C₂N₄O₄S₃ (#15) (-3% biaxial strain in the (001) plane, other dimensions held) was studied in HSE06+D3, where its mean distance to the nearest neighbour equals 1.370 Å, its shortest distance from N to its first shell of neighbours equals 1.218 Å and its longest distance from N to its first shell of neighbours equals 1.562 Å.